[DFT-LDA] tungsten molybdenum germanide (WMo2Ge6) (Fmmm), (010) face, 8.2 Å film: density of states within about 0.2 eV of the Fermi level = 0.722 states/eV per atom
[r2SCAN+SOC] BaAu3Ge (I4mm), (100) surface, 4.7 Å film: density of states within about 0.2 eV of the Fermi level = 0.587 states/eV per atom
[optPBE-vdW] (10-11) intermetallic Co2ZnSn4 surface (R-3m), 3.6 Å film (remark: doubtful): density of states within about 0.2 eV of the Fermi level = 0.839 states/eV per atom
[HSE03] Ni2Si (P4/nmm), (100) surface, 15.3 Å film: density of states within about 0.2 eV of the Fermi level = 0.191 states/eV per atom
[r2SCAN meta-GGA] (110) intermetallic V5Cr4Zn surface (P4/mmm), 4.1 Å film: density of states within about 0.2 eV of the Fermi level = 1.213 states/eV per atom
[optB88-vdW] magnesium tantalum germanide (MgTaGe), film with its surfaces parallel to the (001) planes, about 14 Å thick (on the ordered crystal's own axes), with Cd for the outermost Mg: density of states within about 0.2 eV of the Fermi level = 0.616 states/eV per atom
[HSE06 hybrid DFT] (010) intermetallic InSn5 surface (Cmmm), 14.4 Å film (remark: doubtful): density of states within about 0.2 eV of the Fermi level = 0.352 states/eV per atom
[r2SCAN+SOC] intermetallic CaMgAuIn (C2/m): density of states within about 0.2 eV of the Fermi level = 0.398 states/eV per atom
[BEEF-vdW] intermetallic Hf2CuGa2 (P4/mbm) (remark: doubtful): density of states within about 0.2 eV of the Fermi level = 0.412 states/eV per atom
[HSE06 hybrid DFT] La3AlO (Cmcm), (100) surface, 5.7 Å film: density of states within about 0.2 eV of the Fermi level = 0.631 states/eV per atom
[DFT (PBEsol)] europium platinum germanide (EuPtGe) (P2_13), (001) face, 12.9 Å film: density of states within about 0.2 eV of the Fermi level = 2.247 states/eV per atom, spin polarisation near the Fermi level = 79.90 %, largest spin moment on one atom = 6.800 μB
[DFT (PBEsol)] MgInSnBi (P4mm), (110) surface, 7.3 Å film: density of states within about 0.2 eV of the Fermi level = 0.566 states/eV per atom